First-principles data

Cd2HgS3 (Cc, no. 9); DD-r2SCANH with spin-orbit coupling; calculated band gap: 1.79 eV
In2GeS (Cmcm, no. 63); HSE06 hybrid DFT; calculated band gap: 0.00 eV
InGe3C3N (Pm, no. 6); HSE06 hybrid DFT; calculated band gap: 2.70 eV
Cd2HgSe2S (Cmc21, no. 36); HSE06+D3; calculated band gap: 1.25 eV